compound; symmetry; method; remark; ΔH_f [eV/atom]; measured
hexagonal Co3Fe; P-6m2; PBE; -; 0.05; -
tetragonal W2HfCN2; I4/mmm; LAK; doubtful: it includes the strain energy of another functional's geometry; -0.25; -
tetragonal BaIrAgIn2; I4mm; PBE; doubtful: it includes the strain energy of another functional's geometry; -0.20; -
trigonal CaCd2AsBi; P3m1; PET-OMAD-S (machine-learned potential); -; -0.43; -
trigonal In4TeSe2S; P3m1; SevenNet-l3i5+D3(BJ) (machine-learned potential); -; -0.45; -
cubic Ba2ZrNbO6; Fm-3m; SCAN; -; -3.37; -
orthorhombic SnSiO4; C2221; PBE+D3(BJ); doubtful: it includes the strain energy of another functional's geometry; -2.08; -
zinc-blende SiSn; -; RPBE; doubtful: it includes the strain energy of another functional's geometry; 0.15; -
orthorhombic AlWN2; Imm2; PBE; -; -0.32; -
MnP-type zirconium monotelluride; Pnma; PBEsol; -; -0.96; -
δ-H3AlO3; -; LDA; doubtful: it includes the strain energy of another functional's geometry; -2.07; Al2O3(H2O)3 (gibbsite, P21/c): formation enthalpy -613.7 kcal/mol (298 K)
orthorhombic Cr2Mn2O7; Fdd2; PBE+U; -; -1.91; -